DFT results

1. In2Ga4Al6As3P9 [P1]: DFT-PBE conduction-band effective mass 0.34 m_e
2. Lu2Zr2O7 pyrochlore: DFT-PBE conduction-band effective mass 0.56 m_e